Crystal; Space group; Theory; Result
triclinic MnAlF6; P-1; r2SCAN+U; "density 3.55 g/cm³; energy above competing phases 34 meV/atom"
rhombohedral Ba3Tm2Lu2O9; R3; r²SCAN; "density 7.97 g/cm³; energy above competing phases 1 meV/atom"
orthorhombic BaGaO3; Cmcm; r²SCAN; "density 6.15 g/cm³; energy above competing phases 183 meV/atom; cohesive energy 4.84 eV/atom"
tetragonal HgBeTe2; I-42d; r2SCAN+rVV10; "density 6.97 g/cm³; energy above competing phases 13 meV/atom; cohesive energy 2.71 eV/atom"
hexagonal TiNiSb; P63mc; r2SCAN+rVV10; "density 7.51 g/cm³; cohesive energy 4.76 eV/atom; states at Fermi level 0.422 per eV per atom"
monoclinic TaBP2O9; P2/c; r²SCAN; "density 4.39 g/cm³; energy above competing phases 75 meV/atom; cohesive energy 6.16 eV/atom"
La2YTa3O12; C2/c; r²SCAN; "density 7.64 g/cm³; energy above competing phases 14 meV/atom"
monoclinic Bi2MnTiO6; Pc; r2SCAN+U; density 7.74 g/cm³